With vdW-DF3-opt1, we obtain for monoclinic C₈H₁₈N₂Te₄ in #12 a computed bandgap of 0.9 eV.